First-principles data

| Formula | Case | Method | Remark | Result |
|---|---|---|---|---|
| GeCl4 + CH3OH → GeCl3OCH3 + HCl (gas-phase protonolysis) | - | transition-state theory with Eckart tunneling on ωB97M-V//ωB97X-D3(BJ) | this method missed its lab check on rates | common logarithm of the high-pressure limiting rate coefficient in cm³ molecule⁻¹ s⁻¹ at 100 °C -23.7; common logarithm of the high-pressure limiting rate coefficient in cm³ molecule⁻¹ s⁻¹ at 200 °C -21.6; common logarithm of the high-pressure limiting rate coefficient in cm³ molecule⁻¹ s⁻¹ at 300 °C -20.3; common logarithm of the high-pressure limiting rate coefficient in cm³ molecule⁻¹ s⁻¹ at 400 °C -19.3 |
| the gas-phase addition MoO2I2 + H2 → MoH(O)(OH)I2 | - | transition-state theory with Eckart tunneling on PBE0-D3(BJ)//ωB97X-D3(BJ) | not checked against measurements; may be far slower at low pressure | common logarithm of the high-pressure limiting rate coefficient in cm³ molecule⁻¹ s⁻¹ at 100 °C -33.3; common logarithm of the high-pressure limiting rate coefficient in cm³ molecule⁻¹ s⁻¹ at 200 °C -29.1; common logarithm of the high-pressure limiting rate coefficient in cm³ molecule⁻¹ s⁻¹ at 300 °C -26.1; common logarithm of the high-pressure limiting rate coefficient in cm³ molecule⁻¹ s⁻¹ at 400 °C -24.0 |
| SiCl(CH3)3 + SiH2Cl2 → SiCl2(CH3)2 + SiH2ClCH3 (gas-phase ligand exchange) | - | transition-state theory with Eckart tunneling on PBE0-D3(BJ)//ωB97X-D3(BJ) | not checked against measurements | common logarithm of the high-pressure limiting rate coefficient in cm³ molecule⁻¹ s⁻¹ at 100 °C -46.7; common logarithm of the high-pressure limiting rate coefficient in cm³ molecule⁻¹ s⁻¹ at 200 °C -40.2; common logarithm of the high-pressure limiting rate coefficient in cm³ molecule⁻¹ s⁻¹ at 300 °C -35.9; common logarithm of the high-pressure limiting rate coefficient in cm³ molecule⁻¹ s⁻¹ at 400 °C -32.8 |
| oxidative addition reaction IrCl(CO)2 + NH3 → IrH(NH2)Cl(CO)2 in the gas phase | - | transition-state theory with Eckart tunneling on PW6B95-D3(BJ)//ωB97X-D3(BJ) | the same calculation in ωB97M-V missed its lab check on rates; may be far slower at low pressure; the pair may be trapped as a complex | common logarithm of the high-pressure limiting rate coefficient in cm³ molecule⁻¹ s⁻¹ at 100 °C -17.0; common logarithm of the high-pressure limiting rate coefficient in cm³ molecule⁻¹ s⁻¹ at 200 °C -16.3; common logarithm of the high-pressure limiting rate coefficient in cm³ molecule⁻¹ s⁻¹ at 300 °C -15.8; common logarithm of the high-pressure limiting rate coefficient in cm³ molecule⁻¹ s⁻¹ at 400 °C -15.5 |
| reaction of Nb(CH3)3Cl2 with Si2H6 to form Nb(SiH3)(CH3)3Cl and SiH3Cl in the gas phase | - | transition-state theory with Eckart tunneling on ωB97M-V//ωB97X-D3(BJ) | not checked against measurements | common logarithm of the high-pressure limiting rate coefficient in cm³ molecule⁻¹ s⁻¹ at 100 °C -39.4; common logarithm of the high-pressure limiting rate coefficient in cm³ molecule⁻¹ s⁻¹ at 200 °C -34.4; common logarithm of the high-pressure limiting rate coefficient in cm³ molecule⁻¹ s⁻¹ at 300 °C -31.0; common logarithm of the high-pressure limiting rate coefficient in cm³ molecule⁻¹ s⁻¹ at 400 °C -28.6 |
| gas-phase reaction HfCp2Cl2 + SiH3OH → Hf(OSiH3)CpCl2 + CpH | second reactant: a molecular model of a lone silanol, in its smallest model; surface modeled: silica | transition-state theory with Eckart tunneling on PW6B95-D3(BJ)//ωB97X-D3(BJ) | not checked against measurements; part of the path wasn't followed, so the barrier may be higher | common logarithm of the high-pressure limiting rate coefficient in cm³ molecule⁻¹ s⁻¹ at 100 °C -24.3; common logarithm of the high-pressure limiting rate coefficient in cm³ molecule⁻¹ s⁻¹ at 200 °C -22.5; common logarithm of the high-pressure limiting rate coefficient in cm³ molecule⁻¹ s⁻¹ at 300 °C -21.2; common logarithm of the high-pressure limiting rate coefficient in cm³ molecule⁻¹ s⁻¹ at 400 °C -20.3 |
| gas-phase reaction CoCp2 + Si(OH)4 → Co(OSi(OH)3)Cp + CpH | second reactant: a molecular model of a silanol, in a model with no Si-H; surface modeled: silica | transition-state theory with Eckart tunneling on ωB97M-V//ωB97X-D3(BJ) | not checked against measurements; needs a change of spin, so may be far slower | log10 of the second-order rate constant (cm^3 molecule^-1 s^-1) for the S = 3/2 pathway at 100 °C in the infinite-pressure limit -21.2; log10 of the second-order rate constant (cm^3 molecule^-1 s^-1) for the S = 3/2 pathway at 200 °C in the infinite-pressure limit -19.7; log10 of the second-order rate constant (cm^3 molecule^-1 s^-1) for the S = 3/2 pathway at 300 °C in the infinite-pressure limit -18.7; log10 of the second-order rate constant (cm^3 molecule^-1 s^-1) for the S = 3/2 pathway at 400 °C in the infinite-pressure limit -18.0 |
| the gas-phase ligand exchange TaF5 + SiH2Cl2 → TaHF4 + SiHCl2F | - | transition-state theory with Eckart tunneling on ωB97M-V//ωB97X-D3(BJ) | not checked against measurements | common logarithm of the high-pressure limiting rate coefficient in cm³ molecule⁻¹ s⁻¹ at 100 °C -23.6; common logarithm of the high-pressure limiting rate coefficient in cm³ molecule⁻¹ s⁻¹ at 200 °C -21.8; common logarithm of the high-pressure limiting rate coefficient in cm³ molecule⁻¹ s⁻¹ at 300 °C -20.6; common logarithm of the high-pressure limiting rate coefficient in cm³ molecule⁻¹ s⁻¹ at 400 °C -19.7 |
| addition MoOF4(g) + SiH2Cl2(g) → Mo(SiH2ClO)ClF4(g) | - | transition-state theory with Eckart tunneling on PW6B95-D3(BJ)//ωB97X-D3(BJ) | not checked against measurements; may be far slower at low pressure | common logarithm of the high-pressure limiting rate coefficient in cm³ molecule⁻¹ s⁻¹ at 100 °C -30.1; common logarithm of the high-pressure limiting rate coefficient in cm³ molecule⁻¹ s⁻¹ at 200 °C -26.9; common logarithm of the high-pressure limiting rate coefficient in cm³ molecule⁻¹ s⁻¹ at 300 °C -24.8; common logarithm of the high-pressure limiting rate coefficient in cm³ molecule⁻¹ s⁻¹ at 400 °C -23.2 |
| oxidative addition reaction Co(CO)3 + NH3 → CoH(NH2)(CO)3 in the gas phase | - | transition-state theory with Eckart tunneling on PW6B95-D3(BJ)//ωB97X-D3(BJ) | the same calculation in ωB97M-V missed its lab check on rates; may be far slower at low pressure | common logarithm of the high-pressure limiting rate coefficient in cm³ molecule⁻¹ s⁻¹ at 100 °C -26.9; common logarithm of the high-pressure limiting rate coefficient in cm³ molecule⁻¹ s⁻¹ at 200 °C -23.9; common logarithm of the high-pressure limiting rate coefficient in cm³ molecule⁻¹ s⁻¹ at 300 °C -21.9; common logarithm of the high-pressure limiting rate coefficient in cm³ molecule⁻¹ s⁻¹ at 400 °C -20.5 |
| the gas-phase silylation Al(CH3CH(CH3)O)(CH3)2 + Si2H6 → Al(CH3CH(CH3)O)(SiH3)(CH3) + SiH3CH3 | - | transition-state theory with Eckart tunneling on r2SCAN-D4//ωB97X-D3(BJ) | not checked against measurements | common logarithm of the high-pressure limiting rate coefficient in cm³ molecule⁻¹ s⁻¹ at 100 °C -34.4; common logarithm of the high-pressure limiting rate coefficient in cm³ molecule⁻¹ s⁻¹ at 200 °C -30.6; common logarithm of the high-pressure limiting rate coefficient in cm³ molecule⁻¹ s⁻¹ at 300 °C -28.0; common logarithm of the high-pressure limiting rate coefficient in cm³ molecule⁻¹ s⁻¹ at 400 °C -26.2 |
| the gas-phase reaction Mo(CO)5 + Si(OH)(NH2)3 → MoH(OSi(NH2)3)(CO)5 | second reactant: a molecular model of a silanol on nitride; surface modeled: silicon nitride | transition-state theory with Eckart tunneling on r2SCAN-D4//ωB97X-D3(BJ) | not checked against measurements; the pair has a much lower bound form, so the molecule may stay on the site instead | common logarithm of the high-pressure limiting rate coefficient in cm³ molecule⁻¹ s⁻¹ at 100 °C -25.2; common logarithm of the high-pressure limiting rate coefficient in cm³ molecule⁻¹ s⁻¹ at 200 °C -23.2; common logarithm of the high-pressure limiting rate coefficient in cm³ molecule⁻¹ s⁻¹ at 300 °C -21.8; common logarithm of the high-pressure limiting rate coefficient in cm³ molecule⁻¹ s⁻¹ at 400 °C -20.8 |
| the gas-phase protolysis Al(CH3)3 + HCl → Al(CH3)2Cl + CH4 | - | transition-state theory with Eckart tunneling on PBE0-D3(BJ)//ωB97X-D3(BJ) | the same calculation in ωB97M-V missed its lab check on rates; overstated, as the saddle lies below the reactants | common logarithm of the high-pressure limiting rate coefficient in cm³ molecule⁻¹ s⁻¹ at 100 °C -11.3; common logarithm of the high-pressure limiting rate coefficient in cm³ molecule⁻¹ s⁻¹ at 200 °C -11.6; common logarithm of the high-pressure limiting rate coefficient in cm³ molecule⁻¹ s⁻¹ at 300 °C -11.7; common logarithm of the high-pressure limiting rate coefficient in cm³ molecule⁻¹ s⁻¹ at 400 °C -11.8 |
| gas-phase ligand exchange Ru(CH3)Cp(CO)2 + AlH3 → RuH(CH3)(CO)2 + AlH2Cp | - | transition-state theory with Eckart tunneling on r2SCAN-D4//ωB97X-D3(BJ) | not checked against measurements; in ωB97M-V at 300 °C it's limited by the products' separation, so only an upper bound | common logarithm of the high-pressure limiting rate coefficient in cm³ molecule⁻¹ s⁻¹ at 100 °C -24.5; common logarithm of the high-pressure limiting rate coefficient in cm³ molecule⁻¹ s⁻¹ at 200 °C -20.6; common logarithm of the high-pressure limiting rate coefficient in cm³ molecule⁻¹ s⁻¹ at 300 °C -18.1; common logarithm of the high-pressure limiting rate coefficient in cm³ molecule⁻¹ s⁻¹ at 400 °C -16.8 |
| gas-phase reaction WCl5 + Si(OH)(CH3)(OSiH3)2 → W(OSi(CH3)(OSiH3)2)Cl4 + HCl | second reactant: a molecular model of a silanol beside a methyl; surface modeled: a low-k organosilicate | transition-state theory with Eckart tunneling on PW6B95-D3(BJ)//ωB97X-D3(BJ) | not checked against measurements; overstated, as the saddle lies below the reactants; strong spin-orbit coupling is left out | common logarithm of the high-pressure limiting rate coefficient in cm³ molecule⁻¹ s⁻¹ at 100 °C -13.7; common logarithm of the high-pressure limiting rate coefficient in cm³ molecule⁻¹ s⁻¹ at 200 °C -14.3; common logarithm of the high-pressure limiting rate coefficient in cm³ molecule⁻¹ s⁻¹ at 300 °C -14.7; common logarithm of the high-pressure limiting rate coefficient in cm³ molecule⁻¹ s⁻¹ at 400 °C -14.9 |
| gas-phase reaction RuO4 + HOSiH2OSiH2OH → RuO3(OSiH2OSiH2OH)(OH) | path: proton relay through the neighboring OH; second reactant: a molecular model of a pair of neighbouring silanols; surface modeled: silica | transition-state theory with Eckart tunneling on PBE0-D3(BJ)//ωB97X-D3(BJ) | not checked against measurements; the direct proton transfer may be lower | common logarithm of the high-pressure limiting rate coefficient in cm³ molecule⁻¹ s⁻¹ at 100 °C -32.4; common logarithm of the high-pressure limiting rate coefficient in cm³ molecule⁻¹ s⁻¹ at 200 °C -29.0; common logarithm of the high-pressure limiting rate coefficient in cm³ molecule⁻¹ s⁻¹ at 300 °C -26.7; common logarithm of the high-pressure limiting rate coefficient in cm³ molecule⁻¹ s⁻¹ at 400 °C -25.0 |